Calculated properties

r2SCAN gives Rh$_{12}$La$_{4}$B$_{3}$As (Im$\bar{3}$m) a minimum rhodium–boron bond distance d$_{min}$ of 2.01 Å, a minimum rhodium–arsenic bond distance d$_{min}$ of 2.34 Å and a minimum lanthanum–rhodium bond distance d$_{min}$ of 3.07 Å.

r2SCAN+rVV10 gives NaCSO3Cl3·H2O (P21/c) a minimum hydrogen–oxygen bond distance d$_{min}$ of 0.97 Å, a minimum sulfur–oxygen bond distance d$_{min}$ of 1.45 Å, a minimum carbon–chlorine bond distance d$_{min}$ of 1.76 Å and a minimum sodium–oxygen bond distance d$_{min}$ of 2.31 Å.

r2SCAN+U predicts that CrCo$_{3}$Li$_{3}$O$_{8}$ (C2/m) has a minimum cobalt–oxygen bond distance d$_{min}$ of 1.89 Å, a minimum chromium–oxygen bond distance d$_{min}$ of 1.90 Å and a minimum lithium–oxygen bond distance d$_{min}$ of 2.07 Å.

r2SCAN predicts that La2Cu3Sn6 (I4mm) has a minimum copper–tin bond distance d$_{min}$ of 2.53 Å, a nearest-neighbour Sn–Sn distance of 2.86 Å and a minimum lanthanum–copper bond distance d$_{min}$ of 3.29 Å.

r2SCAN gives ZnNi$_{3}$La$_{6}$ (P2$_{1}$/m) a nearest-neighbour Ni–Ni distance of 2.47 Å, a minimum lanthanum–nickel bond distance d$_{min}$ of 2.76 Å and a minimum lanthanum–zinc bond distance d$_{min}$ of 3.10 Å.

r2SCAN predicts that AlRu$_{2}$P (P4/mmm) has a minimum ruthenium–phosphorus bond distance d$_{min}$ of 2.50 Å and a minimum ruthenium–aluminum bond distance d$_{min}$ of 2.60 Å.

r2SCAN gives Ga$_{3}$Au$_{2}$PtMg$_{3}$ (P$\bar{6}$2m) a minimum platinum–gallium bond distance d$_{min}$ of 2.59 Å, a minimum gold–gallium bond distance d$_{min}$ of 2.68 Å and a minimum magnesium–platinum bond distance d$_{min}$ of 2.79 Å.

r2SCAN gives Ti8Ga2C3N3 (P-3m1) a minimum titanium–carbon bond distance d$_{min}$ of 2.05 Å, a minimum titanium–nitrogen bond distance d$_{min}$ of 2.07 Å and a minimum titanium–gallium bond distance d$_{min}$ of 2.78 Å.

r2SCAN gives Sn$_{2}$AuCa$_{2}$ (C2/m) a minimum gold–tin bond distance d$_{min}$ of 2.74 Å, a minimum calcium–tin bond distance d$_{min}$ of 3.24 Å and a minimum calcium–gold bond distance d$_{min}$ of 3.27 Å.

r2SCAN gives CoMg (P4/nmm) a nearest-neighbour Co–Co distance of 2.37 Å and a minimum magnesium–cobalt bond distance d$_{min}$ of 2.73 Å.

r2SCAN gives YLaSeS (R3m) a minimum yttrium–sulfur bond distance d$_{min}$ of 2.74 Å, a minimum lanthanum–sulfur bond distance d$_{min}$ of 2.91 Å and a minimum yttrium–selenium bond distance d$_{min}$ of 2.93 Å.

r2SCAN predicts that Cu6AuZn5 (Immm) has a minimum copper–zinc bond distance d$_{min}$ of 2.48 Å and a minimum copper–gold bond distance d$_{min}$ of 2.65 Å.